Within RPBE on rescaled PBEsol geometries, the solute Mn on the (110) surface of Mo [Im$\bar{3}$m, no. 229] (Mn terrace adatom, non-reconstructed (5 4 $\bar{1}$) slab, steps ∥ [1$\bar{1}$1], 11.5 Å terraces, 8.1 Å of step per adatom) is found to have a magnetic moment of Mn of 3.6 μB. The Mn-Mn pair (Mn on Co's site) in Co [Fm$\bar{3}$m, no. 225] (108-site supercell, 3.52 Å apart, on lattice sites 3.51 Å apart, sharing 4 host neighbours, parallel moments) was studied in r²SCAN, where its magnetic moment of Mn equals 3.45 μB.